Simulation summary

crystal	space group	system	functional	remark	result
non-crystalline LaAlO₃	-	reaction La-O + CH3OH → La-OCH3 + H-O of one molecule with one La-O bond, at a representative 2.68 Å La–O bond, with the attacked La coordinated by 6 O, and the leaving O by 1 Al and 3 La at 92°, 100° and 141° to that bond	r²SCAN on r²SCAN+rVV10 geometries	barely checked against measurements; a learned potential made the glass; other bonds change too; probably about 0.2 eV too low, to judge by coupled cluster on molecules; the search is unsure in glasses with a metal; the attacked bond doesn't fully break	transition-state energy (relative to the free gas and the empty glass) 3.23 eV; activation barrier (from the molecule's lowest state beside the bond) 0.93 eV
diniobium nitride	P-31m, trigonal	interstitial C (Cᵢ), other low-energy geometry: C_N with the ejected host N off-lattice, C–Nb coordination number 6, C offset 0.03 Å from the nearest ideal N site	r2SCAN meta-GGA	rough, from a coarse k-mesh	relaxation volume 4.3 Å³